We ran a mean-field microkinetic model on rev-vdW-DF2 (worse than guessing on published processes) on the Ni(Me-amd)2 + HCHO thermal ALD process for Ni on Ni(111) (doses: 10 Pa for 2 s then 100 Pa for 10 s, with 5 s purges, Me-amd: N,N'-dimethylacetamidinate) (remark: this model missed its lab check; may miss an oxide, with no Hubbard U; the model has no sink for the precursor's carbon, so any that stays limits growth; no growth of Ni, with solid C favoured; that may be false, as this functional puts deposition too far uphill) and found that its net Ni GPC at 100 °C is 0.00 atoms/nm² and its net Ni GPC at 200 °C is 0.00 atoms/nm².
When thermal ALD of NiSi on Ni/Si-terminated NiSi(010) (axes b < a < c) from Ni(EtCp)2, then SiH3N(CH3)2 (doses: 10 Pa for 2 s then 100 Pa for 10 s, with 5 s purges) is calculated with a mean-field microkinetic model on r2SCAN+rVV10//rev-vdW-DF2 (worse than guessing on published processes) (remark: this model missed its lab check; growth from the precursor alone may be false; the model has no sink for the precursor's carbon, so any that stays limits growth; no growth of NiSi, with solid SiC favoured; that may be false, as this functional puts deposition too far uphill), the net Ni GPC at 200 °C is 0.00 atoms/nm², the net Si GPC at 200 °C is 0.00 atoms/nm², the net Ni GPC at 300 °C is 0.00 atoms/nm², the net Si GPC at 300 °C is 0.00 atoms/nm², the net Ni GPC at 400 °C is 0.00 atoms/nm² and the net Si GPC at 400 °C is 0.00 atoms/nm².